| formula | theory | activation barrier from the separately adsorbed reactants [eV] |
|---|---|---|
| reaction ZrCp2Cl2* + AlH3* → ZrCp2Cl* + AlH3Cl* on Al-terminated D023-ZrAl3(110) | RPBE//rev-vdW-DF2 | 1.09 |